Computed values

According to HSE06 on r2SCAN geometries, a Zn atom (bonded to 4 O; 3.72 Å from the defect) at an O vacancy holding two H (charge 0; as two H on metals; the missing O was bonded to 1 In and 3 Zn; nearest metals Zn at 1.9 Å, Zn at 2.0 Å, In at 2.1 Å, Zn at 2.7 Å and Zn at 2.9 Å) in amorphous In-Zn oxide (In:Zn = 1:2) (remark: such values missed their lab check; a learned potential made the glass) has a QCC C_Q for Zn-67 of 35.4 MHz. At the r2SCAN+rVV10 on rev-vdW-DF2 geometries level, an ordered monolayer of the sulfonic acid C6H6O3S (R-SO3H → RSO3* + H*, R = phenyl, H* on a surface anion) on clean AlN(10-10) surface (3.24 × 10¹⁴ molecules/cm², 1 per cell) (remark: not checked against measurements) shows an average reaction energy per adsorbate (uncoated surface and gas as reference, negative = favourable) of -5.50 eV. At the DFT-PBEsol level, ordered Pt-for-W substitution (1 per 16 W sites) in tungsten in Im-3m (uncharged W15Pt ordered cell, symmetry Pm-3m) shows an average cell edge a reduced to the host unit cell of 3.153 Å. At the r2SCAN+rVV10 level, a C atom (in C4H10Ga; bonded to 3 H and C; one of 2 alike) of the adsorbed product of the step O-H* + GaEt3 → O-GaEt2* + C2H6 on hydroxylated bixbyite In2O3(111) substrate with 3.4 × 10¹⁴ bridging OH groups/cm² (adsorbed at a surface density of 0.56 × 10¹⁴ per cm²) (remark: the product may have lower forms) shows a shortest C–H bond length of 1.09 Å, a largest bonded C–H distance of 1.10 Å, a C–C bond length of 1.53 Å and a z − z(top heavy atom of the adsorbate-free surface) of 1.9 Å. At the DD-RSH-CAM level, Co on Pb's site in galena (PbS) in Fm-3m shows a d_min(Co–S), q = 0 of 2.45 Å and a cobalt displacement from the lattice site in the 0 charge state of 0.52 Å. According to PBEsol ΔSCF on r2SCAN+rVV10 geometries, an N atom (in C8H24N4Ta; bonded to 2 C and Ta; one of 4 alike) of the adsorbed product of the step O-H* + Ta(NMe2)5 → O-Ta(NMe2)4* + HNMe2 on germanium (100) surface (2×1) whose dimers each carry one hydrogen atom and one OH group, with all the groups on the same side of the row (adsorbed at a surface density of 0.78 × 10¹⁴ per cm²) (remark: its lab check passed, but had no case like this; the product may have lower forms) has a N 1s BE (vs. E_vac of the adsorbate-free surface, one-point calibration to experiment) of 402.63 eV. According to RPBE//rev-vdW-DF2, the surface reaction CH4_ads → CH3_ads + H_ads on RuAl(110), Al/Ru termination (remark: the reactant is unbound in this method, so this means little) has an Ea from the adsorbed reactant of 0.75 eV. At the r2SCAN+rVV10 level, the band of the antisymmetric Si-Cl stretch of Cl bonded to Ru and Si (one mode per cell) at the reacting site after the step SiCl4 → SiCl3* + Cl* on clean Ru(0001) (cell covering 1.0 square nanometres) (remark: the product may have lower forms) shows a mean bond distance of the stretching bonds of 2.177 Å and a longitudinal interatomic force constant (Cartesian IFC) of the bond of 6.4 eV/Å². According to r2SCAN ΔSCF, the As_{N}-Li_{Ga} associate in gallium nitride (charge -2, atom: As with 1 Li at 2.26 Å and 3 Ga at 2.26 Å, part of the defect) (remark: such values missed their lab check) has a ΔEB(As 3d) relative to As_Ga (q = +2) of -6.47 eV, an As 3d BE shift due to initial-state effects, relative to the As-on-Ga defect at q = +2 of -6.53 eV and an As 3d XPS shift due to final-state effects (referenced to arsenic substituting for gallium in the +2 charge state) of 0.06 eV. At the r2SCAN + T-matrix and Boltzmann transport level, the point defect As_{i} in 4H-silicon carbide in P6_3mc (4H, q = +5, without phonon-carrier scattering, n_def = 1×10²⁰ cm⁻³) (remark: this method missed its lab check on dopants that give free carriers; the defect's scattering is probably a little low) shows an average inverse relaxation time for phonon-defect scattering at 2 THz of 0.62 ns⁻¹, an average inverse relaxation time for phonon-defect scattering at 3 THz of 3.4 ns⁻¹, an average inverse relaxation time for phonon-defect scattering at 4 THz of 13 ns⁻¹, an average inverse relaxation time for phonon-defect scattering at 6 THz of 160 ns⁻¹, an average inverse relaxation time for phonon-defect scattering at 8 THz of 250 ns⁻¹ and an average inverse relaxation time for phonon-defect scattering at 12 THz of 260 ns⁻¹. According to rev-vdW-DF2, cyclo[C(CH3)(SiCl3)CHCHCHCH] adsorbed on Sc/Si-terminated ScSi(010) (axes c < a < b) (remark: some starts fell apart, so it may be short-lived) has a closest Cl(ads)–Sc(surf) contact of 2.62 Å, a closest C(ads)–Sc(surf) contact of 2.43 Å, a d_max(C-C) within the adsorbate of 1.57 Å, a d(C–Si) in the adsorbate of 1.90 Å and a largest Si-Cl bond length inside the adsorbate of 2.13 Å. According to rev-vdW-DF2 with HSE06 band edges, the point defect Gd_{Hf} in CdI2-type hafnium disulfide (μi = μi(pure element) for every species) (remark: the guest's 4f shell is frozen; not checked against measurements) has a formation energy with the Fermi level at midgap of 0.09 eV and a defect charge state q (EF at midgap) of -1 e.